| compound | symmetry | case | functional | remark | result |
|---|---|---|---|---|---|
| unsupported 8-cation-layer ZrO₂ (110) slab cleaved from the monoclinic P21/c phase | - | 39 Å² surface cell, 1 H₂O added to each of the top and bottom faces | LDA on r2SCAN+rVV10 geometries | the same calculation in r2SCAN+rVV10 missed its lab check | specific surface energy (mean of both faces, relative to the crystal and free H2O at 0 K) 0.69 J m⁻²; ΔE_ads per H₂O vs. the bare slab (exothermic if negative) -2.094 eV |
| β-Si3N4 | P63/m | C on N's site next to interstitial O, charge +1, on the N site with 3 Si at 1.73 Å, atom: Si with 1 O at 1.62 Å and 3 N at 1.67 to 1.70 Å, 1.6 Å from the defect | HSE06 ΔSCF on r2SCAN geometries | such values missed their lab check; the frozen core may make Si's shifts 10 to 20% too large | Si 2p XPS chemical shift relative to the defect-free host 0.92 eV |
| rupture of the Si–N linkage of Si(NH₂)₃-NHSiH₃, a molecular model of silicon nitride, by HF together with HCl in aqueous medium | - | reactants plus 3 explicit H2O, preformed etchant complex conc. 1 M, associative mechanism | r2SCAN-D4/SMD//B3LYP-D4 | this method missed its lab check; probably overstates the barrier, as another protonated group would leave first; ωB97M-V's Si-N barriers are far below those from measured etch rates | ΔG‡ at 25 °C (maximum rise in G from the reactants or any prior minimum) 55.2 kJ/mol; log10 of the pseudo-first-order Eyring rate constant per bond in s⁻¹ at 25 °C and 1 mol/L preassociated etchant 3.1 |
| amorphous InGaZnO₄ with 6.9×10¹⁴ OH/cm² | - | reaction HfCl4 → HfCl3* + Cl* at a full inhibitor layer of (dimethylamino)trimethylsilane (bound by SiMe3(NMe2) + H* → SiC3H9* + C2H7N; 3.4 per nm²), A = 1.16 nm², P = 10 Pa | transition-state theory on HSE06-D3(BJ)//r2SCAN+rVV10 | not checked against measurements; from a constrained structure, not a true saddle; one patch of a glass that a learned potential made; the slab has a lower form; with estimated vibrations | log10 of the surface reaction rate constant relative to the adsorbed state, k in s⁻¹, T = 250 °C -2.7 |
| clean W(110) vs. a-Si₃N₄, σ(NH₂) = 4.3 nm⁻², σ(NH) = 4.3 nm⁻² | - | initial uptake of bis(cyclopentadienyl)dimethylhafnium after the inhibitor bis(dimethylamino)dimethylsilane (100 Pa; a layer with a one-molecule gap in each cell wherever it stays), partial pressure of the precursor: 10 Pa | transition-state theory on rev-vdW-DF2//r2SCAN+rVV10 (no better than guessing on published processes) | this method missed its lab check on sticking probabilities; first steps on ideal surfaces, not a film's selectivity; one patch of a glass that a learned potential made; the slab has a lower form; this approach missed its lab check on selectivity; uptake on W(110) is rough | log10 of the uptake selectivity for W(110) over Si₃N₄ (ratio of rates) at 150 °C 9.5 |
| aqueous cleavage of the B-O bond of B(OH)2-OSi(OH)3 (a cluster model of borosilicate glass) by water (helped by acetic acid) | - | microsolvated by 3 extra waters, 1 mol/L etchant, associative route | ωB97M-V/C-PCM//B3LYP-D4 | this method missed its lab check | ΔG‡ at 25 °C (maximum rise in G from the reactants or any prior minimum) 49.6 kJ/mol; log₁₀(k_TST/s⁻¹) per bond (25 °C, [etchant] = 1 M) 4.1 |
| calcium-doped wurtzite Zn₀.₆₇Mg₀.₃₃O (8.33% of cation sites) | - | zero stress, one Zn₂₈Mg₁₆Ca₄O₄₈ special quasirandom structure (SQS) | DFT (r2SCAN) | not checked against measurements | unit-cell edge length a 3.296 Å; c lattice parameter 5.182 Å |
| one Ta atom on a free-standing GaS monolayer missing one S atom from its upper face | - | - | r2SCAN+rVV10 | this method missed its lab check | E_sheet + E_free atom − E_sheet+atom at the most stable site 6.35 eV; energy at the most stable site relative to bulk Ta 1.95 eV; energy of the most strongly bound site measured from the adatom state on the pristine sheet -3.61 eV |